Formula, Space group, Theory, Theoretical band gap [eV]
C26H38N4NiO4, #2, r2SCAN+rVV10, 1.99
CeMnO4, #119, HSE06, 0.18
RbYMnSe3, #63, HSE06, 2.95
Na3Y3ZrS8, R-3m, HSE06, 2.80
Zr2TiAgC, P4/mmm, r2SCAN, 0.00
Th3Cu4P4O2, I4/mmm, HSE06, 0.00
Ba5Ge2N6, #15, HSE06, 2.27
U3Hf2ZrN6, #12, r2SCAN, 0.00